Calculated properties

Within HSE06 on r²SCAN geometries, the (111) CTB in cubic B1 N1 (space group F-43m) (twin related by rotation about the plane normal, not by reflection) (remark: not checked against measurements) is found to have a fault energy per unit area of 95.0 mJ/m².
The stacking fault denoted (4,2) in Zhdanov's notation, lying in the (0001) plane of hexagonal C1 Si1 (space group P6_3mc) (polytype 4H (Ramsdell), Zhdanov stacking sequence running towards the Si face) was studied in r2SCAN (remark: not checked against measurements), where its fault energy per unit area equals -1.4 mJ/m².
The (111) CTB in cubic Ga1 P1 (space group F-43m) (rotation twin, in-plane biaxial strain of −2%) was studied in PBEsol on r²SCAN geometries (remark: not checked against measurements), where its fault energy per unit area equals 7.6 mJ/m².